First-principles data

When Mg6ZrO8 in Fm-3m is calculated with HSE, the phonon thermal conductivity along a at 600 K from the BTE with HSE06 force constants is 3.97 W/(m K), the HSE06 phonon thermal conductivity in the b direction at 600 K from Boltzmann transport theory is 3.97 W/(m K), the BTE-predicted c-direction phonon thermal conductivity κ$_{ph}$ at 600 K in HSE06 is 3.97 W/(m K), the HSE06 BTE mean free path Λ$_{50}$ at 50% thermal conductivity accumulation at 600 K is 17.8 nm, the direction-averaged LTC in the isotopically pure limit at 600 K (phonon BTE at the HSE06 level) is 3.99 W/(m K) and the four-phonon scattering rate normalized to the total rate for heat-carrying phonons at 600 K (BTE at the HSE06 level) is 13.0 %.